## amorphous Si₃N₄ surface with 4.3 NH₂ nm⁻² and 4.3 NH nm⁻², reaction N-H* + Ru(C6H6)(chd) → N-Ru(C6H6)(chd·H)* (Ru(C6H6)(chd) = (benzene)(1,3-cyclohexadiene)ruthenium) at a full inhibitor layer of acetylacetone (enol) (bound by Hacac + NH2* → C5H7O2* + NH3; 3.4 per nm²), supercell area 1.16 nm², p_gas = 10 Pa
transition-state theory on optB88-vdW//r2SCAN+rVV10 results
remark: not checked against measurements; from a constrained structure, not a true saddle; its edge-sharing tetrahedra may be unusually reactive; one patch of a glass that a learned potential made; the final products' energy is unknown; the slab has a lower form; with estimated vibrations
lg(r_net / s⁻¹) per site, competing pathways excluded, T = 150 °C: -63.4
lg(r_net / s⁻¹) per site, competing pathways excluded, T = 250 °C: -51.4
lg(r_net / s⁻¹) per site, competing pathways excluded, T = 350 °C: -43.3